First-principles data

Within GGA-PBE, a N substitutional on C in B3 TiC (with 25% nitrogen) (remark: doubtful) is found to have a net spin moment of the cell of 0.002 μB and a largest spin moment on one atom of 0.000 μB.
Within DFT-LDA, a Ti substitutional on In in NaInSe₂ [R-3m] (with 25% titanium) (remark: doubtful) is found to have a net spin moment of the cell of 0.486 μB and a largest spin moment on one atom of 0.402 μB.
A neutral Al vacancy (site 2 of 3) in InAl3O6 [R3] (40-atom cell) was studied in RPBE, where its net spin moment of the cell equals 3 μB and its largest spin moment on one atom equals 0.309 μB.
Within PBE+D3(BJ), a neutral Pb vacancy in PbF4 [I4/mmm] (25-atom cell) is found to have a net spin moment of the cell of 4 μB and a largest spin moment on one atom of 0.966 μB.